DFT results

* AgHSe in Aem2: DFT (r2SCAN) calculated direct gap Eg,dir 1.877 eV
* B2PSb in R3m: DD-RSH-CAM calculated direct gap Eg,dir 1.726 eV
* cubic CaSiO3 perovskite in Pm-3m, +1% [001] uniaxial strain: DSH calculated direct gap Eg,dir 8.269 eV
* Ga2AlBP4 in R3m, (11-20) in-plane biaxial strain of -1.5%: HSE12s calculated direct gap Eg,dir 1.561 eV
* MgCd4Se2Te3 in R3m, at 4 GPa: GW (G0W0 from r²SCAN) calculated direct gap Eg,dir 1.489 eV
* Ba2BeN2 in I4/mmm, +1.5% [100] uniaxial strain, lateral dimensions fixed: mBEEF calculated direct gap Eg,dir 1.384 eV
* AuRhS2 in R-3m: M06-SX calculated direct gap Eg,dir 2.903 eV
* spinel Si3N4, +0.8% [001] uniaxial strain: DFT (LDA) calculated direct gap Eg,dir 3.295 eV [lab value: unstrained Si3N4 (c (cubic), Fd-3m): band gap 4.8 eV]